DFT results

* CoCu (Pm-3m): DFT (LDA) (remark: doubtful: it includes the strain energy of another functional's geometry) energy relative to the Cmmm structure 60.34 meV/atom
* vanadium pentasulfide (V2S5) (Pmmn, no. 59): DFT (PBE) energy relative to the Cmmm structure -118.9 meV/atom